With DFT-PBEsol, we obtain for tetragonal CGaSc2Y (P4/mmm, No. 123) (in the unit cell of YSc2AlC) a density of states within about 0.2 eV of the Fermi level of 0.263 states/eV per atom, a shear modulus (Hill average) of 76.18 GPa, a Young's modulus (Hill average) of 178.5 GPa, an elastic constant C11 of 202.9 GPa, an elastic constant C12 of 45.67 GPa and an elastic constant C13 of 26.54 GPa.

Calculations on monoclinic GeSi13 (Cm, No. 8) ([010] axis strained uniaxially by -1.6%) with DFT-r2SCAN yield a hole mass (harmonic mean over directions) of 0.217 m_e, an energy relative to the unstrained cell of 2.902 meV/atom and a uniaxial stress, positive in tension of -2.871 GPa.